Calculated properties

RbAlO₂ (I-42d)
functional: DFT (r2SCAN)
CBM effective mass: 0.39 m_0